Relaxed structures from a DFT study of In in place of Al at the 180° domain wall on (21-30) in wurtzite AlN

They can include metastable forms and reference structures, such as a clean host or a free molecule. Learned potentials proposed many of the starting structures, and made any amorphous part.

The defect with the wall at one place (Al161InN162), relaxed in r2SCAN+rVV10:
324
Lattice="14.9181 0 0 0 8.2116 0 -0.0002 2.931 27.5021" pbc="T T T"
N 2.64 0.24 0.374
N 7.612 0.24 0.373
N 12.585 0.241 0.374
Al 4.554 0.252 0.379
Al 9.526 0.252 0.379
Al 14.499 0.253 0.38
N 0.153 1.983 0.713
Al 2.068 1.97 0.716
N 5.125 1.984 0.713
Al 7.04 1.971 0.715
N 10.097 1.984 0.712
Al 12.012 1.971 0.715
N 2.636 5.527 1.395
Al 4.556 5.53 1.403
N 7.608 5.527 1.394
Al 9.527 5.53 1.402
N 12.581 5.528 1.394
Al 14.5 5.53 1.402
N 0.166 7.278 1.708
Al 2.053 7.272 1.7
N 5.139 7.279 1.709
Al 7.025 7.272 1.7
N 10.111 7.279 1.708
Al 11.997 7.273 1.7
N 2.65 2.59 2.386
Al 4.54 2.588 2.381
N 7.622 2.59 2.385
Al 9.512 2.588 2.381
N 12.595 2.591 2.386
Al 14.485 2.588 2.38
N 0.164 4.341 2.722
Al 2.055 4.346 2.718
N 5.136 4.341 2.725
Al 7.027 4.346 2.718
N 10.108 4.341 2.724
Al 11.999 4.347 2.717
N 2.645 7.866 3.398
Al 4.541 7.868 3.403
N 7.617 7.866 3.397
Al 9.514 7.868 3.402
N 12.59 7.867 3.397
Al 14.487 7.868 3.402
N 0.159 1.414 3.734
Al 2.056 1.412 3.738
N 5.132 1.414 3.737
Al 7.029 1.412 3.737
N 10.104 1.414 3.736
Al 12.002 1.412 3.737
N 2.646 4.931 4.415
Al 4.542 4.931 4.417
N 7.618 4.931 4.414
Al 9.514 4.931 4.416
N 12.59 4.932 4.412
Al 14.487 4.932 4.412
N 0.159 6.691 4.75
Al 7.03 6.691 4.75
Al 12.003 6.692 4.75
Al 2.058 6.691 4.751
N 5.131 6.691 4.752
N 10.104 6.691 4.751
N 2.646 1.998 5.429
Al 4.543 1.998 5.429
N 7.618 1.999 5.428
Al 9.515 1.999 5.428
N 12.591 2 5.428
Al 14.489 1.998 5.426
N 0.161 3.756 5.756
Al 2.058 3.757 5.766
N 5.132 3.757 5.766
Al 7.029 3.758 5.766
N 10.103 3.758 5.766
Al 12 3.759 5.762
N 2.644 7.276 6.448
Al 4.543 7.277 6.448
N 7.618 7.278 6.444
Al 9.516 7.278 6.445
N 12.591 7.279 6.445
Al 14.49 7.277 6.445
N 0.159 0.826 6.779
Al 2.055 0.826 6.779
N 5.131 0.825 6.782
Al 7.027 0.826 6.777
N 10.105 0.827 6.781
Al 12.001 0.827 6.78
Al 14.486 4.344 7.44
N 2.647 4.34 7.459
Al 4.544 4.344 7.457
N 7.617 4.343 7.458
Al 9.512 4.346 7.455
N 12.588 4.345 7.452
N 0.158 6.096 7.794
Al 2.056 6.096 7.796
N 5.131 6.102 7.8
Al 7.026 6.1 7.792
N 10.102 6.103 7.799
Al 11.998 6.102 7.793
N 2.655 1.415 8.472
Al 4.547 1.411 8.479
N 7.619 1.415 8.469
Al 9.508 1.411 8.474
N 12.593 1.419 8.476
Al 14.488 1.409 8.477
N 0.164 3.172 8.784
Al 2.056 3.168 8.818
N 5.142 3.169 8.806
Al 7.03 3.169 8.815
N 10.097 3.167 8.807
Al 11.984 3.174 8.803
N 2.659 6.678 9.494
Al 4.546 6.694 9.501
N 7.621 6.688 9.485
Al 9.503 6.698 9.494
N 12.593 6.696 9.488
Al 14.482 6.689 9.49
N 0.168 8.42 9.778
Al 2.083 8.43 9.789
N 5.127 8.441 9.806
Al 7.049 8.438 9.794
N 10.08 8.444 9.801
Al 12 8.442 9.797
Al 14.46 3.8 10.43
N 2.657 3.766 10.488
Al 4.578 3.792 10.478
N 7.612 3.769 10.488
Al 9.527 3.786 10.485
N 12.543 3.798 10.467
N 0.15 5.513 10.831
Al 2.07 5.493 10.827
N 5.139 5.522 10.832
Al 7.054 5.505 10.823
N 10.075 5.524 10.829
Al 11.988 5.523 10.82
Al 0.256 9.028 11.544
N 2.176 9.036 11.575
Al 5.249 9.044 11.583
N 7.158 9.032 11.577
Al 10.177 9.046 11.585
N 12.081 9.032 11.578
N 14.531 2.508 11.742
Al 2.806 2.539 11.903
N 4.708 2.57 11.901
Al 7.71 2.56 11.926
N 9.632 2.576 11.924
Al 12.645 2.556 11.884
N 2.172 6.112 12.607
Al 5.247 6.122 12.611
N 7.162 6.11 12.602
Al 10.177 6.12 12.611
N 12.089 6.128 12.596
Al 0.248 6.163 12.603
Al 2.761 7.861 12.911
N 4.652 7.87 12.921
Al 7.731 7.858 12.914
N 9.606 7.869 12.925
Al 12.686 7.87 12.911
N 14.581 7.904 12.915
In 0.263 3.176 13.592
N 2.369 3.169 13.598
Al 5.24 3.174 13.597
N 7.135 3.173 13.602
Al 10.22 3.174 13.597
N 12.127 3.176 13.598
N 4.684 4.947 13.944
Al 7.727 4.929 13.937
N 9.62 4.927 13.944
Al 2.804 4.955 13.936
Al 12.655 4.969 13.941
N 14.52 5.117 13.979
Al 0.26 8.418 14.645
N 2.165 8.449 14.615
Al 5.255 8.446 14.623
N 7.145 8.447 14.615
Al 10.199 8.448 14.621
N 12.088 8.435 14.617
Al 2.801 1.979 14.977
N 4.687 1.989 14.969
Al 7.725 1.999 14.958
N 9.626 2.002 14.958
Al 12.657 1.977 14.985
N 14.526 1.883 15.103
N 2.166 5.511 15.631
Al 5.253 5.519 15.644
N 7.145 5.515 15.639
Al 10.197 5.517 15.647
Al 0.264 5.538 15.669
N 12.084 5.518 15.652
Al 2.752 7.274 15.975
N 4.652 7.275 15.974
Al 7.724 7.277 15.975
N 9.615 7.279 15.979
Al 12.688 7.275 15.981
N 14.588 7.273 16.012
Al 0.262 2.565 16.702
N 2.165 2.578 16.652
Al 5.252 2.582 16.66
N 7.145 2.583 16.656
Al 10.196 2.585 16.661
N 12.086 2.585 16.671
Al 2.754 4.34 16.988
N 4.653 4.341 16.989
Al 7.724 4.344 16.996
N 9.614 4.345 16.999
Al 12.688 4.342 16.994
N 14.592 4.334 16.996
Al 0.261 7.868 17.69
N 2.163 7.862 17.67
Al 5.237 7.863 17.67
N 7.132 7.862 17.669
Al 10.207 7.863 17.672
N 12.104 7.865 17.675
Al 2.753 9.62 18.014
N 4.65 9.622 18.01
Al 7.723 9.62 18.012
N 9.616 9.62 18.014
Al 12.691 9.623 18.02
N 14.589 9.617 18.053
Al 0.262 4.927 18.691
N 2.161 4.927 18.682
Al 5.236 4.929 18.686
N 7.131 4.93 18.687
Al 10.209 4.93 18.688
N 12.107 4.93 18.69
Al 2.749 6.688 19.024
N 4.646 6.689 19.023
Al 7.722 6.689 19.024
N 9.619 6.689 19.025
Al 12.695 6.689 19.027
N 14.593 6.685 19.035
Al 0.265 10.208 19.726
N 2.163 10.208 19.706
Al 5.236 10.208 19.704
N 7.133 10.209 19.703
Al 10.207 10.208 19.705
N 12.103 10.209 19.711
Al 2.75 3.757 20.039
N 4.647 3.756 20.038
Al 7.722 3.757 20.039
N 9.619 3.757 20.04
Al 12.694 3.757 20.043
N 14.593 3.757 20.047
Al 0.263 7.275 20.724
N 2.161 7.275 20.717
Al 5.236 7.275 20.716
N 7.133 7.276 20.716
Al 10.208 7.276 20.718
N 12.106 7.277 20.72
Al 2.751 9.034 21.059
N 4.648 9.034 21.057
Al 7.722 9.035 21.056
N 9.619 9.035 21.058
Al 12.694 9.035 21.061
N 14.592 9.032 21.071
Al 0.263 4.344 21.737
N 2.161 4.344 21.731
Al 5.236 4.343 21.731
N 7.133 4.343 21.731
Al 10.208 4.343 21.733
N 12.106 4.344 21.734
Al 2.75 6.102 22.071
N 4.647 6.102 22.069
Al 7.722 6.102 22.069
N 9.619 6.102 22.07
Al 12.694 6.102 22.072
N 14.592 6.101 22.076
N 7.133 9.622 22.749
Al 0.263 9.621 22.759
N 2.162 9.622 22.751
Al 5.235 9.621 22.75
Al 10.207 9.622 22.751
N 12.105 9.623 22.753
Al 2.751 3.171 23.082
N 4.647 3.171 23.084
Al 7.723 3.171 23.081
N 9.619 3.171 23.085
Al 12.696 3.171 23.084
N 14.593 3.171 23.088
Al 0.263 6.689 23.765
N 2.161 6.687 23.763
Al 5.236 6.689 23.76
N 7.133 6.687 23.761
Al 10.209 6.689 23.761
N 12.106 6.687 23.764
Al 2.752 8.444 24.099
N 4.648 8.446 24.103
Al 7.724 8.444 24.097
N 9.62 8.446 24.103
Al 12.696 8.444 24.1
N 14.593 8.445 24.108
Al 0.265 3.755 24.783
N 2.157 3.76 24.775
Al 5.238 3.755 24.78
N 7.129 3.76 24.774
Al 10.21 3.755 24.781
N 12.101 3.76 24.776
Al 2.754 5.513 25.119
N 4.644 5.511 25.113
Al 7.726 5.513 25.117
N 9.616 5.511 25.113
Al 12.698 5.513 25.119
N 14.589 5.511 25.116
Al 0.268 9.04 25.803
N 2.155 9.034 25.792
Al 5.241 9.04 25.8
N 7.127 9.034 25.791
Al 10.213 9.04 25.8
N 12.099 9.035 25.793
Al 2.738 10.783 26.097
N 4.658 10.786 26.105
Al 7.71 10.783 26.096
N 9.629 10.786 26.105
Al 12.683 10.783 26.098
N 14.603 10.786 26.106
Al 0.253 6.131 26.785
N 2.168 6.118 26.787
Al 5.226 6.13 26.784
N 7.141 6.117 26.786
Al 10.198 6.131 26.784
N 12.113 6.118 26.787
Al 2.74 7.849 27.121
Al 7.711 7.849 27.12
Al 12.684 7.849 27.121
N 4.654 7.861 27.126
N 9.626 7.861 27.126
N 14.598 7.86 27.127

The defect with the wall at one place (Al161InN162), relaxed in r2SCAN+rVV10:
324
Lattice="14.9181 0 0 0 8.2116 0 -0.0002 2.931 27.5021" pbc="T T T"
N 2.641 0.241 0.372
N 7.612 0.241 0.374
N 12.585 0.241 0.374
Al 4.555 0.252 0.378
Al 9.526 0.252 0.38
Al 14.499 0.253 0.379
N 0.153 1.983 0.711
Al 2.068 1.971 0.714
N 5.126 1.983 0.712
Al 7.041 1.971 0.716
N 10.098 1.983 0.714
Al 12.012 1.971 0.716
N 2.638 5.528 1.393
Al 4.557 5.529 1.402
N 7.609 5.527 1.396
Al 9.528 5.529 1.404
N 12.581 5.528 1.396
Al 14.501 5.53 1.401
N 0.168 7.278 1.705
Al 2.054 7.272 1.698
N 5.14 7.279 1.708
Al 7.026 7.273 1.701
N 10.112 7.279 1.709
Al 11.998 7.273 1.7
N 2.652 2.59 2.384
Al 4.542 2.588 2.381
N 7.624 2.59 2.387
Al 9.513 2.588 2.383
N 12.596 2.591 2.386
Al 14.487 2.588 2.378
N 0.166 4.341 2.719
Al 2.058 4.346 2.715
N 5.139 4.341 2.724
Al 7.03 4.346 2.72
N 10.11 4.341 2.727
Al 12.001 4.346 2.719
N 2.648 7.866 3.394
Al 4.544 7.868 3.402
N 7.62 7.867 3.398
Al 9.516 7.869 3.403
N 12.592 7.867 3.397
Al 14.489 7.868 3.398
N 0.162 1.413 3.731
Al 2.06 1.412 3.735
N 5.135 1.414 3.737
Al 7.032 1.413 3.74
N 10.107 1.415 3.739
Al 12.004 1.413 3.738
N 2.651 4.931 4.41
Al 4.546 4.93 4.417
N 7.622 4.931 4.417
Al 9.517 4.931 4.42
N 12.593 4.931 4.414
Al 14.49 4.931 4.408
N 0.162 6.69 4.744
Al 2.062 6.69 4.745
N 5.136 6.69 4.75
Al 12.006 6.692 4.749
Al 7.034 6.691 4.75
N 10.108 6.691 4.752
N 2.651 1.999 5.426
Al 4.548 1.999 5.429
N 7.623 1.999 5.432
Al 9.52 1.999 5.432
N 12.594 2 5.429
Al 14.493 1.998 5.422
N 0.164 3.757 5.751
Al 2.062 3.758 5.76
N 5.139 3.757 5.767
Al 7.035 3.759 5.77
N 10.107 3.758 5.772
Al 12.004 3.759 5.766
N 2.651 7.277 6.439
Al 4.548 7.276 6.444
N 7.623 7.278 6.444
Al 9.52 7.278 6.445
N 12.595 7.278 6.442
Al 14.494 7.276 6.436
N 0.164 0.822 6.77
Al 2.062 0.824 6.777
N 5.137 0.824 6.782
Al 7.034 0.825 6.784
N 10.11 0.825 6.785
Al 12.008 0.826 6.782
N 2.655 4.345 7.449
Al 14.491 4.345 7.436
Al 4.552 4.344 7.46
N 7.625 4.345 7.465
Al 9.522 4.345 7.467
N 12.592 4.346 7.459
N 0.164 6.099 7.784
Al 2.063 6.101 7.788
N 5.139 6.104 7.796
Al 7.035 6.106 7.796
N 10.108 6.107 7.799
Al 12.004 6.106 7.793
N 2.652 1.408 8.47
Al 4.55 1.411 8.474
N 7.626 1.41 8.476
Al 9.521 1.412 8.477
N 12.597 1.411 8.476
Al 14.497 1.41 8.46
N 0.166 3.174 8.771
Al 2.064 3.169 8.796
N 5.143 3.169 8.812
Al 7.037 3.167 8.813
N 10.109 3.17 8.822
Al 12.005 3.17 8.811
N 2.659 6.686 9.481
Al 4.55 6.687 9.494
N 7.629 6.695 9.489
Al 9.518 6.692 9.496
N 12.596 6.694 9.488
Al 14.489 6.678 9.477
N 0.17 8.422 9.795
Al 2.062 8.438 9.821
N 5.147 8.443 9.825
Al 7.035 8.449 9.833
N 10.111 8.449 9.835
Al 12 8.45 9.831
N 2.677 3.766 10.48
Al 4.557 3.768 10.508
N 7.63 3.755 10.511
Al 9.515 3.763 10.521
N 12.604 3.765 10.508
Al 14.493 3.773 10.456
N 0.154 5.513 10.82
Al 2.079 5.503 10.81
N 5.136 5.513 10.825
Al 7.054 5.508 10.816
N 10.09 5.51 10.823
Al 12.011 5.514 10.818
N 2.664 9.027 11.487
Al 14.501 9.043 11.454
Al 4.572 9.056 11.499
N 7.613 9.056 11.506
Al 9.529 9.069 11.508
N 12.586 9.059 11.5
N 0.226 2.532 11.651
Al 2.124 2.558 11.796
N 5.13 2.583 11.841
Al 7.039 2.575 11.845
Al 12.019 2.579 11.84
N 10.11 2.59 11.857
N 2.17 6.106 12.594
Al 5.243 6.121 12.604
N 7.156 6.106 12.597
Al 10.182 6.125 12.6
N 12.089 6.129 12.592
Al 0.257 6.17 12.589
Al 2.751 7.837 12.938
Al 7.71 7.842 12.942
N 4.669 7.851 12.944
N 9.62 7.857 12.941
Al 12.682 7.854 12.944
N 14.602 7.896 12.934
In 0.146 3.176 13.631
N 2.337 3.157 13.569
Al 5.203 3.179 13.627
N 7.138 3.179 13.624
Al 10.204 3.185 13.638
N 12.152 3.185 13.638
Al 2.784 4.929 13.918
N 4.665 4.947 13.94
Al 7.725 4.923 13.931
N 9.618 4.934 13.942
Al 12.65 4.981 13.949
N 14.512 5.141 13.978
Al 0.262 8.41 14.645
N 2.156 8.446 14.615
Al 5.249 8.447 14.617
Al 10.194 8.446 14.617
N 12.078 8.437 14.622
N 7.137 8.453 14.62
Al 2.779 1.986 14.948
N 4.665 1.984 14.97
Al 7.72 2.003 14.951
N 9.619 1.999 14.962
Al 12.645 1.972 15.003
N 14.509 1.86 15.128
N 2.161 5.508 15.621
Al 5.244 5.521 15.638
N 7.138 5.518 15.633
Al 10.189 5.524 15.65
Al 0.263 5.542 15.671
N 12.076 5.524 15.658
Al 2.751 7.271 15.973
N 4.648 7.277 15.975
Al 7.716 7.278 15.979
N 9.608 7.283 15.982
Al 12.685 7.276 15.991
N 14.583 7.272 16.018
N 2.158 2.576 16.643
Al 0.26 2.563 16.712
Al 5.243 2.58 16.658
N 7.137 2.582 16.655
Al 10.187 2.586 16.67
N 12.075 2.585 16.683
Al 2.748 4.338 16.981
N 4.647 4.341 16.986
Al 7.713 4.345 16.992
N 9.606 4.346 16.998
Al 12.68 4.343 16.997
N 14.585 4.333 16.993
Al 0.258 7.867 17.693
N 2.158 7.861 17.668
Al 5.23 7.862 17.67
N 7.126 7.862 17.671
Al 10.2 7.865 17.675
N 12.097 7.867 17.68
Al 2.749 9.62 18.007
N 4.645 9.622 18.01
Al 7.714 9.621 18.012
N 9.608 9.62 18.018
Al 12.686 9.623 18.028
N 14.584 9.616 18.059
Al 0.257 4.927 18.69
N 2.156 4.926 18.677
Al 5.23 4.929 18.683
N 7.126 4.931 18.686
Al 10.202 4.931 18.689
N 12.101 4.931 18.692
Al 2.744 6.687 19.022
N 4.641 6.688 19.023
Al 7.716 6.689 19.024
N 9.613 6.69 19.027
Al 12.689 6.69 19.031
N 14.588 6.684 19.036
Al 0.262 10.208 19.73
N 2.159 10.207 19.703
Al 5.231 10.208 19.704
N 7.127 10.209 19.704
Al 10.201 10.209 19.709
N 12.097 10.21 19.717
Al 2.746 3.756 20.036
N 4.642 3.757 20.037
Al 7.716 3.757 20.039
N 9.613 3.757 20.041
Al 12.69 3.757 20.045
N 14.588 3.757 20.047
Al 0.259 7.274 20.726
N 2.157 7.275 20.716
Al 5.231 7.275 20.716
N 7.128 7.276 20.717
Al 10.203 7.277 20.72
N 12.101 7.277 20.722
Al 2.747 9.034 21.056
N 4.644 9.034 21.056
Al 7.717 9.035 21.057
N 9.614 9.035 21.06
Al 12.69 9.035 21.065
N 14.588 9.031 21.073
Al 0.26 4.344 21.737
N 2.158 4.343 21.729
Al 5.232 4.343 21.73
N 7.129 4.344 21.731
Al 10.204 4.343 21.734
N 12.102 4.345 21.736
Al 2.747 6.102 22.07
N 4.644 6.101 22.069
Al 7.718 6.102 22.07
N 9.616 6.102 22.072
Al 12.691 6.103 22.074
N 14.589 6.101 22.076
Al 0.26 9.621 22.76
N 2.159 9.622 22.75
Al 5.232 9.621 22.75
N 7.13 9.622 22.75
Al 10.203 9.622 22.753
N 12.102 9.623 22.756
Al 2.749 3.171 23.081
N 4.645 3.171 23.083
Al 7.72 3.171 23.082
N 9.616 3.171 23.086
Al 12.693 3.171 23.085
N 14.59 3.171 23.088
Al 0.261 6.689 23.765
N 2.159 6.687 23.762
Al 5.234 6.689 23.76
N 7.131 6.687 23.762
Al 10.206 6.689 23.763
N 12.103 6.687 23.766
Al 2.75 8.444 24.098
N 4.646 8.446 24.102
Al 7.722 8.444 24.098
N 9.617 8.446 24.105
Al 12.694 8.445 24.102
N 14.591 8.445 24.109
Al 0.264 3.756 24.783
N 2.155 3.76 24.774
Al 5.237 3.755 24.78
N 7.127 3.76 24.774
Al 10.208 3.755 24.782
N 12.1 3.761 24.777
Al 2.752 5.513 25.118
N 4.642 5.511 25.113
Al 7.724 5.513 25.118
N 9.614 5.511 25.115
Al 12.697 5.513 25.12
N 14.587 5.511 25.116
Al 0.268 9.04 25.803
N 2.154 9.034 25.791
Al 5.24 9.04 25.799
N 7.126 9.034 25.792
Al 10.211 9.04 25.802
N 12.097 9.035 25.794
Al 2.738 10.783 26.096
N 4.657 10.786 26.103
Al 7.709 10.784 26.097
N 9.629 10.786 26.105
Al 12.681 10.784 26.098
N 14.602 10.786 26.105
Al 0.253 6.131 26.784
N 2.168 6.118 26.786
Al 5.226 6.13 26.784
N 7.141 6.118 26.787
Al 10.197 6.13 26.785
N 12.112 6.118 26.788
Al 2.741 7.849 27.12
Al 7.711 7.849 27.122
Al 12.683 7.849 27.122
N 4.654 7.86 27.125
N 9.625 7.861 27.128
N 14.598 7.86 27.126

The defect with the wall at one place (Al161InN162), relaxed in r2SCAN+rVV10:
324
Lattice="14.9181 0 0 0 8.2116 0 -0.0002 2.931 27.5021" pbc="T T T"
N 2.641 0.241 0.373
N 7.612 0.241 0.374
N 12.585 0.241 0.374
Al 4.555 0.252 0.379
Al 9.526 0.252 0.38
Al 14.499 0.253 0.379
N 0.154 1.983 0.712
Al 2.069 1.971 0.715
N 5.126 1.983 0.713
Al 7.041 1.971 0.717
N 10.097 1.984 0.714
Al 12.012 1.971 0.716
N 2.638 5.528 1.393
Al 4.557 5.53 1.402
N 7.609 5.527 1.396
Al 9.528 5.53 1.404
N 12.581 5.528 1.395
Al 14.501 5.53 1.4
N 0.168 7.278 1.706
Al 2.054 7.272 1.698
N 5.14 7.279 1.708
Al 7.026 7.273 1.701
N 10.112 7.279 1.709
Al 11.998 7.273 1.7
N 2.652 2.59 2.384
Al 4.542 2.588 2.381
N 7.623 2.59 2.387
Al 9.513 2.588 2.383
N 12.596 2.591 2.386
Al 14.487 2.588 2.378
N 0.166 4.341 2.718
Al 2.057 4.346 2.715
N 5.139 4.341 2.724
Al 7.029 4.347 2.72
N 10.11 4.342 2.726
Al 12.001 4.347 2.717
N 2.648 7.867 3.395
Al 4.544 7.869 3.402
N 7.62 7.867 3.398
Al 9.515 7.869 3.403
N 12.592 7.867 3.396
Al 14.489 7.869 3.398
N 0.162 1.413 3.731
Al 2.059 1.412 3.736
N 5.135 1.414 3.737
Al 7.032 1.413 3.74
N 10.106 1.415 3.739
Al 12.004 1.413 3.738
N 2.65 4.932 4.409
Al 4.546 4.931 4.416
N 7.621 4.932 4.416
Al 9.517 4.932 4.418
N 12.592 4.932 4.412
Al 14.489 4.932 4.407
N 0.162 6.69 4.744
Al 2.061 6.691 4.747
Al 12.005 6.692 4.748
N 5.135 6.691 4.75
Al 7.033 6.692 4.751
N 10.107 6.692 4.752
N 2.65 1.999 5.426
Al 4.547 1.999 5.43
N 7.622 2 5.432
Al 9.519 1.999 5.432
N 12.594 2 5.429
Al 14.492 1.998 5.422
N 0.163 3.757 5.748
Al 2.061 3.759 5.758
N 5.138 3.758 5.766
Al 7.034 3.759 5.768
N 10.107 3.759 5.769
Al 12.003 3.759 5.763
N 2.649 7.278 6.441
Al 4.547 7.278 6.444
N 7.622 7.279 6.445
Al 9.519 7.279 6.445
N 12.595 7.279 6.441
Al 14.493 7.278 6.437
N 0.164 0.824 6.772
Al 2.062 0.825 6.779
N 5.136 0.826 6.783
Al 7.033 0.826 6.785
N 10.109 0.826 6.786
Al 12.007 0.827 6.782
N 2.655 4.345 7.446
Al 14.489 4.345 7.431
Al 4.55 4.344 7.457
N 7.624 4.346 7.461
Al 9.52 4.346 7.463
N 12.591 4.347 7.454
N 0.164 6.097 7.783
Al 2.063 6.1 7.792
N 5.138 6.104 7.797
Al 7.034 6.105 7.799
N 10.107 6.106 7.799
Al 12.004 6.106 7.792
N 2.65 1.412 8.473
Al 4.55 1.412 8.478
N 7.625 1.413 8.478
Al 9.521 1.413 8.479
N 12.596 1.414 8.476
Al 14.498 1.411 8.464
N 0.166 3.179 8.768
Al 2.063 3.176 8.796
N 5.142 3.173 8.809
Al 7.036 3.172 8.812
N 10.108 3.174 8.818
Al 12.004 3.174 8.807
N 2.651 6.681 9.485
Al 4.549 6.69 9.489
N 7.623 6.69 9.493
Al 9.517 6.694 9.491
N 12.592 6.69 9.484
Al 14.49 6.679 9.472
N 0.164 8.424 9.798
Al 2.062 8.438 9.817
N 5.14 8.447 9.829
Al 7.034 8.448 9.828
Al 12.003 8.45 9.825
N 10.107 8.453 9.837
N 2.672 3.774 10.478
Al 4.557 3.764 10.504
N 7.627 3.76 10.509
Al 9.516 3.758 10.515
N 12.601 3.768 10.502
Al 14.494 3.769 10.451
N 5.147 5.519 10.846
N 10.103 5.515 10.844
Al 11.99 5.521 10.838
N 0.16 5.518 10.851
Al 2.06 5.516 10.852
Al 7.035 5.517 10.852
N 2.675 9.012 11.51
Al 4.555 9.035 11.53
N 7.627 9.04 11.524
N 12.6 9.044 11.523
Al 14.49 9.021 11.482
Al 9.511 9.05 11.534
N 0.222 2.522 11.64
Al 2.127 2.562 11.788
N 5.125 2.577 11.834
Al 7.04 2.577 11.835
N 10.106 2.584 11.849
Al 12.02 2.583 11.831
N 2.647 6.12 12.523
Al 4.568 6.138 12.518
N 7.617 6.117 12.525
Al 9.53 6.133 12.521
N 12.547 6.14 12.504
Al 14.465 6.186 12.505
N 0.152 7.9 12.857
Al 2.07 7.854 12.854
N 5.141 7.866 12.866
Al 7.054 7.853 12.86
N 10.081 7.872 12.865
Al 11.992 7.869 12.857
In 0.145 3.175 13.616
N 2.329 3.151 13.565
Al 5.208 3.182 13.618
N 7.136 3.171 13.616
Al 10.208 3.187 13.629
N 12.149 3.18 13.63
Al 2.774 4.905 13.955
N 4.684 4.933 13.957
Al 7.709 4.902 13.959
N 9.636 4.92 13.96
Al 12.637 4.963 13.974
N 14.528 5.119 14.013
N 2.168 8.448 14.641
N 12.085 8.439 14.648
Al 5.239 8.455 14.65
N 7.158 8.456 14.641
Al 0.248 8.412 14.676
Al 10.173 8.454 14.653
Al 2.781 1.978 14.943
Al 7.725 1.997 14.947
N 4.663 1.988 14.966
N 9.618 2.005 14.96
Al 12.648 1.965 14.997
N 14.508 1.865 15.123
N 2.162 5.51 15.631
Al 5.249 5.519 15.633
N 7.137 5.52 15.637
Al 10.191 5.522 15.646
Al 0.27 5.54 15.677
N 12.073 5.528 15.662
Al 2.756 7.272 15.97
N 4.647 7.272 15.976
Al 7.719 7.278 15.976
N 9.604 7.276 15.987
Al 12.687 7.278 15.988
N 14.58 7.266 16.025
N 2.16 2.578 16.641
Al 0.262 2.565 16.71
Al 5.244 2.584 16.657
N 7.139 2.584 16.651
Al 10.19 2.59 16.669
N 12.078 2.588 16.68
Al 2.752 4.336 16.988
N 4.65 4.343 16.988
Al 7.716 4.344 16.997
N 9.607 4.348 17.001
Al 12.683 4.342 17
N 14.587 4.332 17
Al 0.261 7.866 17.698
N 2.161 7.858 17.669
Al 5.233 7.861 17.673
N 7.127 7.86 17.672
Al 10.203 7.863 17.679
N 12.099 7.866 17.682
Al 2.749 9.619 18.005
N 4.647 9.622 18.007
Al 7.715 9.62 18.009
N 9.61 9.62 18.015
Al 12.687 9.623 18.025
N 14.586 9.616 18.057
Al 0.258 4.926 18.695
N 2.158 4.926 18.681
Al 5.232 4.929 18.684
N 7.127 4.931 18.687
Al 10.204 4.931 18.691
N 12.102 4.931 18.694
Al 2.746 6.686 19.024
N 4.643 6.687 19.024
Al 7.717 6.689 19.026
N 9.615 6.689 19.029
Al 12.691 6.69 19.032
N 14.59 6.683 19.039
Al 0.263 10.207 19.729
N 2.161 10.207 19.702
Al 5.232 10.208 19.702
N 7.129 10.209 19.702
Al 10.202 10.209 19.707
N 12.098 10.21 19.715
Al 2.747 3.755 20.038
N 4.644 3.756 20.038
Al 7.718 3.756 20.039
N 9.615 3.757 20.042
Al 12.691 3.757 20.046
N 14.589 3.756 20.05
Al 0.26 7.274 20.727
N 2.158 7.274 20.718
Al 5.233 7.275 20.717
N 7.13 7.276 20.718
Al 10.205 7.276 20.721
N 12.103 7.277 20.724
Al 2.749 9.033 21.056
N 4.645 9.034 21.056
Al 7.718 9.035 21.056
N 9.615 9.035 21.06
Al 12.691 9.035 21.064
N 14.59 9.031 21.073
Al 0.261 4.343 21.739
N 2.159 4.343 21.731
Al 5.233 4.342 21.731
N 7.13 4.343 21.731
Al 10.205 4.343 21.734
N 12.102 4.344 21.736
Al 2.748 6.101 22.071
N 4.645 6.101 22.07
Al 7.719 6.102 22.07
N 9.617 6.101 22.072
Al 12.692 6.102 22.075
N 14.59 6.1 22.078
Al 5.233 9.621 22.75
N 7.131 9.622 22.75
Al 0.261 9.621 22.76
N 2.16 9.622 22.75
Al 10.204 9.622 22.753
N 12.103 9.623 22.756
Al 2.75 3.17 23.082
N 4.646 3.17 23.084
Al 7.721 3.17 23.082
N 9.617 3.171 23.086
Al 12.694 3.17 23.086
N 14.591 3.17 23.089
Al 0.262 6.689 23.766
N 2.16 6.686 23.763
Al 5.235 6.688 23.761
N 7.132 6.686 23.763
Al 10.207 6.689 23.763
N 12.104 6.687 23.766
Al 2.751 8.444 24.098
N 4.647 8.446 24.102
Al 7.722 8.444 24.098
N 9.618 8.446 24.104
Al 12.695 8.444 24.102
N 14.592 8.445 24.109
Al 0.265 3.755 24.784
N 2.156 3.76 24.774
Al 5.237 3.755 24.78
N 7.128 3.76 24.775
Al 10.209 3.755 24.782
N 12.1 3.76 24.777
Al 2.753 5.513 25.119
N 4.643 5.511 25.113
Al 7.725 5.513 25.119
N 9.615 5.511 25.115
Al 12.697 5.513 25.121
N 14.588 5.51 25.116
Al 0.268 9.04 25.803
N 2.154 9.034 25.791
Al 5.241 9.04 25.799
N 7.126 9.034 25.792
Al 10.212 9.04 25.801
N 12.098 9.035 25.794
Al 2.738 10.783 26.096
N 4.658 10.786 26.104
Al 7.709 10.783 26.097
N 9.629 10.786 26.106
Al 12.682 10.783 26.098
N 14.602 10.785 26.106
Al 0.254 6.131 26.785
N 2.168 6.118 26.786
Al 5.226 6.13 26.784
N 7.141 6.118 26.787
Al 10.197 6.13 26.785
N 12.112 6.118 26.788
Al 2.741 7.849 27.12
Al 7.711 7.849 27.121
Al 12.684 7.849 27.121
N 4.655 7.86 27.125
N 9.626 7.861 27.127
N 14.598 7.86 27.126
